Simulation summary

HSE06 run on sodium lithium oxide (NaLiO2) (space group Cmmm) finished: atomic volume = 12 A^3/atom
PET-MAD-S 1.6 (machine-learned potential) run on Ca2Mg3Ga intermetallic (space group R-3m), In substitutional on Ga (In_Ga), 1 out of 4 finished: substitution energy = -0.4 eV
r2SCAN+rVV10 run on GeSnTe2 (space group Cmcm) finished: atomic volume = 30 A^3/atom
PBEsol run on CSc6Si2 (space group Fm-3m) finished: theoretical energy gap = 0.0 eV
HSE06 run on AuClFrI2(100) (space group I4/mmm), d_slab = 12.2 Å finished: ionization potential = 6.5 eV
r2SCAN+rVV10 run on ecandrewsite (O3TiZn), Mo substitutional on Ti (Mo_Ti), 1 out of 8 (remark: doubtful: the run may have ended in a false, metastable or unconverged electronic or spin state) finished: highest spin moment of any atom = 1.133 Bohr magnetons
OFR2 run on barium tantalum oxide (Ba3Ta4O12) (space group Im-3m), Bi substitutional on Ta (Bi_Ta), 1 out of 8 finished: average DOS within approximately ±0.4 eV of the Fermi level = 0.095 states/eV per atom
OFR2 run on Ca2Pd2Au3 intermetallic (space group C2/m) (remark: doubtful: it includes the strain energy of another functional's geometry) finished: formation energy = -0.6 eV atom⁻¹
HSE12 run on platinum nickel fluoride (PtNiF2) (space group R-3m), (11-20) surface, d_slab = 8.4 Å (remark: doubtful: this k-mesh is coarse for a metal) finished: workfunction = 4.1 eV
HSE06 run on cesium sodium zinc sulfide (CsNaZnS2), film, in (001) orientation,, ~8 Å thick, indexed on the ordered crystal's axes, outermost S replaced by O finished: theoretical energy gap = 3.1 eV
r2SCAN+D3(BJ) run on N2SiZn (space group R3m) finished: length of lattice vector a = 3.041 angstrom, c = 15.48 angstrom
LDA run on GeSi11 (space group R3), In substitutional on Ge (In_Ge), 1 out of 4 finished: theoretical width of the largest electronic gap close to EF = 0.282 eV, theoretical occupied-unoccupied gap = 0.000 eV
PBEsol run on MgLa2Al7 (space group P-4m2), Cd substituting for Al (site 1 of 5), 1 in 28 finished: substitution energy = -0.1 eV
HSE12s run on WPt6Ag (space group P4/mmm), neutral Pt vacancy (next to 8 Pt and 4 W), 32-atom cell finished: average DOS within approximately ±0.4 eV of the Fermi level = 0.478 states/eV per atom
PBEsol run on As2BiY3(10-10) (space group P-3m1), d_slab = 10.7 Å finished: average DOS within approximately ±0.2 eV of the Fermi level = 0.335 states/eV per atom
PBEsol run on AsLaNRu (space group P4/nmm), neutral La self-interstitial (La_i), 32-site supercell, all Δμ = 0 relative to the elemental phases finished: defect formation enthalpy ΔHf = 2.6 eV